DFT results

uncovered (110) face of tungsten, surface W atom (bonded to H and 10 W, and to C and Si of the adsorbate; 0.1 Å above the adsorbate-free surface's top heavy atom; one of 2 alike) beside the adsorbed product of the step SiMe3(NMe2) → SiMe3* + NMe2*, θ = 0.88 nm⁻² by r2SCAN ΔSCF on r2SCAN+rVV10 geometries (remark: its lab check passed, but had no case like this; the product may have lower forms) → core-level W 4f7/2 binding energy (from the Fermi level, calibrated to one measured line) 31.32 eV, core-level W 4f7/2 binding-energy shift (relative to the substrate's own line) -0.07 eV, initial-state part of the W 4f7/2 shift (relative to the substrate's own line) 0.08 eV, final-state (screening) part of the W 4f7/2 shift (relative to the substrate's own line) -0.15 eV